First-principles data

molybdenum (Mo) (Im-3m), free-standing (111) nanofilm (thickness 1.37 nm), thickness of 15 atomic planes by r2SCAN meta-GGA (remark: this method missed its lab check on elements' work functions) => work function 4.00 eV
adlayer of RuCp on Ru(10-15), lateral cell area: 1.35 nm² by rev-vdW-DF2 => work function (0.7 per nm²) 4.36 eV, mean Bader charge per adsorbate (0.7 per nm²) 0.09 e, work function (1.5 per nm²) 4.07 eV, mean Bader charge per adsorbate (1.5 per nm²) 0.01 e, work function (2.2 per nm²) 3.87 eV, mean Bader charge per adsorbate (2.2 per nm²) -0.01 e
AlCl-covered Al/Ir-terminated IrAl(110), lateral cell area: 1.02 nm² by rev-vdW-DF2 (remark: the surface itself rearranges; a forced packing, past saturation) => work function (10.8 per nm²) 4.99 eV
aluminum (Al) (Fm-3m), freestanding NW (wire axis ∥ [100], D = 0.87 nm), periodic cell containing 15 atoms by PBEsol on rescaled r2SCAN geometries (remark: this method missed its lab check on elements' work functions) => work function 4.25 eV
SiCl overlayer on ZrSi2(021) (Si termination, c < a < b), lateral cell area: 0.92 nm² by rev-vdW-DF2 (remark: lies above a mixture of thinner and denser layers in rev-vdW-DF2) => work function (4.4 per nm²) 5.51 eV, mean Bader charge per adsorbate (4.4 per nm²) -0.22 e
OH adsorbed on Ir(211), lateral cell area: 1.09 nm² by rev-vdW-DF2 => work function (12.8 per nm²) 5.66 eV, mean Bader charge per adsorbate (12.8 per nm²) -0.40 e, work function (14.6 per nm²) 5.48 eV, mean Bader charge per adsorbate (14.6 per nm²) -0.40 e, work function (16.4 per nm²) 5.29 eV, mean Bader charge per adsorbate (16.4 per nm²) -0.40 e
adsorbed layer of bromine atoms on the N termination of epsilon-TaN(10-11), lateral cell area: 1.12 nm² by rev-vdW-DF2 => work function (4.5 per nm²) 4.95 eV, mean Bader charge per adsorbate (4.5 per nm²) -0.53 e, work function (5.4 per nm²) 5.24 eV, mean Bader charge per adsorbate (5.4 per nm²) -0.50 e, work function (6.3 per nm²) 5.34 eV, mean Bader charge per adsorbate (6.3 per nm²) -0.49 e
cobalt disilicide (CoSi2) (Fm-3m), free-standing (111) nanofilm (thickness 1.84 nm), 18 atomic layers, Si termination top and bottom, bulk-truncated d12(Si–Co) = 0.77 Å, ordered H adatoms (8.2 nm⁻²) on the top face only by r2SCAN meta-GGA (remark: this method missed its lab check on elements' work functions) => work function (mean of the top and bottom faces) 4.74 eV
OH* adlayer on hexagonal MoSi2(10-11) (Si termination), lateral cell area: 1.07 nm² by rev-vdW-DF2 (remark: the surface itself rearranges; a forced packing, past saturation) => work function (17.8 per nm²) 3.46 eV, mean Bader charge per adsorbate (17.8 per nm²) -0.80 e
an adlayer of CH3 on Si-terminated TiSi(210) (axes b < c < a), 0.97 nm² cell by rev-vdW-DF2 (remark: a forced packing, past saturation) => work function (13.3 per nm²) 3.80 eV, mean Bader charge per adsorbate (13.3 per nm²) -0.58 e
one Ca atom on ideal, vacancy-free freestanding monolayer graphene, adsorbed state, 72-atom supercell of the sheet by r2SCAN+rVV10 => work function (on the atom's side) 3.39 eV
nickel (100) surface, bare before adsorption, with 16.7 × 10¹⁴ N atoms/cm² adsorbed, A = 0.96 nm² per surface cell by r2SCAN+rVV10 (remark: a rebuilt layer, which a real surface needn't reach; its electronic state is in doubt; this method missed its lab check on level shifts) => work function 5.17 eV, change in work function from the unmodified surface 0.12 eV
bare (100) face of TiN, full inhibitor layer of butanethiol (bound by BuSH → C4H9S* + ½ H2), surface cell area 1.78 nm², 5.6 molecules nm⁻² by r2SCAN+rVV10 (remark: its electronic state is in doubt) => work function 3.79 eV
rhodium silicide (RhSi) (P2_13), freestanding NW (wire axis ∥ [111], D = 1.04 nm), modeled as a periodic Rh27Si27 cell of 54 atoms by RPBE on rescaled r2SCAN geometries (remark: this method missed its lab check on elements' work functions; partly reconstructed from the ideal cut) => work function 4.64 eV
pseudomorphic W on Pt(111), 2 monolayers by r2SCAN+rVV10 (remark: the slab's magnetism may be an artefact) => work function 5.34 eV, shortest distance from the first layer to substrate Pt 2.70 Å, Bader charge per atom of the first layer 0.45 e, magnitude of the top layer's Hirshfeld spin moment per atom 0.00 μB, top layer's d-band centre relative to the Fermi level 0.22 eV
H/Co(0001) adlayer system with atomic H, lateral cell area: 0.85 nm² by rev-vdW-DF2 => work function (16.5 per nm²) 5.12 eV, mean Bader charge per adsorbate (16.5 per nm²) -0.26 e, work function (18.8 per nm²) 5.08 eV, mean Bader charge per adsorbate (18.8 per nm²) -0.26 e, work function (21.2 per nm²) 5.09 eV, mean Bader charge per adsorbate (21.2 per nm²) -0.25 e
bare platinum(111), full inhibitor layer of acetic acid (bound by AcOH → C2H3O2* + ½ H2), surface cell area 1.67 nm², 7.2 molecules nm⁻² by r2SCAN+rVV10 => work function 3.22 eV
initially bare Cu(100), after adsorbing 3.9 O per nm², 1.01 nm² cell by r2SCAN+rVV10 (remark: this method missed its lab check on level shifts) => work function 5.10 eV, change in work function from the unmodified surface 0.51 eV
rhodium (Rh) (Fm-3m), free-standing (111) nanofilm (thickness 1.1 nm), thickness: 5 atomic layers, adsorbate: H (ordered, top side only), coverage: 8 atoms/nm² by RPBE on rescaled r2SCAN geometries (remark: this method missed its lab check on elements' work functions) => work function (mean of the top and bottom faces) 5.06 eV
silver (100) surface, bare before adsorption, with 0.8 × 10¹⁴ Br atoms/cm² adsorbed, A = 1.33 nm² per surface cell by RPBE//r2SCAN+rVV10 (remark: r2SCAN+rVV10 missed its lab check on level shifts) => work function 4.28 eV, change in work function from the unmodified surface 0.24 eV
platinum silicide (PtSi) (Pnma), free-standing (010) nanofilm (thickness 1.08 nm), thickness of 6 atomic planes by r2SCAN meta-GGA (remark: this method missed its lab check on elements' work functions) => work function 4.99 eV
RuAl (Pm-3m), free-standing 1.48 nm thick (110) film, 7 atomic layers by PBEsol on rescaled r2SCAN geometries (remark: this method missed its lab check on elements' work functions) => work function 4.81 eV
CH3CH(CH3)O overlayer on C54 TiSi2(131) (mixed Si/Ti termination, a < b < c), lateral cell area: 1.11 nm² by rev-vdW-DF2 (remark: the surface itself rearranges; at best metastable in rev-vdW-DF2; a forced packing, past saturation; may be far too high, as forms that rebuild the surface were set aside) => work function (7.2 per nm²) 2.88 eV, mean Bader charge per adsorbate (7.2 per nm²) -0.74 e
disordered RuO2 layer on Ru(0001), with 3.8 OH per nm² (a model of ruthenium's native oxide), full inhibitor layer of (dimethylamino)trimethylsilane (bound by SiMe3(NMe2) + H* → SiC3H9* + C2H7N), surface cell area 1.57 nm², 2.5 molecules nm⁻² by r2SCAN+rVV10 (remark: one patch of a glass that a learned potential made) => work function 4.93 eV